Computed values

Q: What does r2SCAN give for the (010) surface of LiBO2 (lithium metaborate) (space group Pna2_1)?
A: The semilocal IP is 7.17 eV and the χ (semilocal DFT) is -1.68 eV.

Task: estimate the r2SCAN result for Na2TlSb (space group Fm-3m).
Answer: mean atomic volume 27 A^3/atom

Q: What does r2SCAN give for Ba2Ga3PbH3 (space group P3m1)?
A: The magnetization M is 0.0 μB per atom.

Q: What does r2SCAN give for ScCoAl (space group R-3m)?
A: The density is 4.61 g cm⁻³, the E_compound − E_competing phases is 73 meV per atom, the cohesive energy E_c is 4.52 eV atom⁻¹ and the density of states at the Fermi energy is 0.61 per eV per atom.

Task: estimate the r2SCAN result for T′-phase Eu2CuO4.
Answer: elastic shear modulus 72 GPa and tensile modulus 186 GPa

Task: estimate the PBE result for NdMg3 (space group Pm-3m) (remark: 4f levels left out).
Answer: computed band-gap energy 0.0 eV

Q: What does r2SCAN+rVV10 give for HfZr4Sb4 (space group P-6c2)?
A: The density is 8.68 g cm⁻³, the E_compound − E_competing phases is 53 meV per atom, the cohesive energy E_c is 5.40 eV atom⁻¹ and the density of states at the Fermi energy is 0.67 per eV per atom.

Task: estimate the r2SCAN+rVV10 result for Cs2MnCrS4 (space group C2).
Answer: magnetization M 0.0 μB per atom